Computed values

[r2SCAN+D3(BJ)] HgGaSeI (space group P3m1): mean atomic volume = 29.6 Å^3/atom
[PBEsol+D3] oxygen difluoride (space group I4_1/amd), at 0.5 GPa: mean atomic volume = 13.8 Å^3/atom
[PET-MAD-S 1.6 (machine-learned potential)] Pb3Ge5 (space group R3m): mean atomic volume = 28.9 Å^3/atom
[r2SCAN+rVV10] NiCu2Al (space group P4/mmm): mean atomic volume = 11.5 Å^3/atom
[r²SCAN] LaInSi2 (space group P-3m1), ε_biax = -4.5% in the (11-20) plane: electronic density of states near the Fermi level (within about 0.2 eV) = 0.308 states/eV per atom, strain energy = 37.85 meV atom⁻¹, average in-plane stress (σ_xx + σ_yy)/2 (tensile > 0) = -5.721 GPa
[LDA] Y2ZnSi2 (space group Immm): ΔH_f = -0.70 eV/atom
[HSE06] MgCdSeTe (space group R3m), at 1 GPa: theoretical bandgap energy = 1.84 eV
[LDA] Mg2ScPd3 (space group P4/mmm) (remark: doubtful: it includes the strain energy of another functional's geometry): ΔH_f = -0.81 eV/atom
[LDA] TiW2Pt (space group Ama2): ΔH_f = -0.31 eV/atom
[GGA-PBEsol] Rb2N2F (space group C2/m): electronic density of states near the Fermi level (within about 0.4 eV) = 0.404 states/eV per atom, maximum phonon frequency at Γ (simulation cell) = 1905 1/cm
[r²SCAN] TaPt2Al (space group P4/mmm): ΔH_f = -0.84 eV/atom
[r2SCAN+rVV10] Ni4BiP3Te4 (space group P3m1): mean atomic volume = 19.8 Å^3/atom
[HLE17] ordered Hg0.4Zn0.6S0.2Se0.8 (space group R3m): theoretical bandgap energy = 0.79 eV
[GGA-PBEsol] ZrCoNiGa (space group Imm2): electronic density of states near the Fermi level (within about 0.4 eV) = 0.850 states/eV per atom, near-E_F spin polarization = -2.93 %, largest single-site spin moment (m_max) = 0.230 Bohr magnetons
[PET-OMAD-S (machine-learned potential)] Zn6STe5 (space group C222): ΔH_f = -0.45 eV/atom
[GGA-PBEsol] Zr2VRh (space group P4/mmm): minimum optical phonon frequency ω_min at the Γ point (imaginary modes negative) = 119.8 1/cm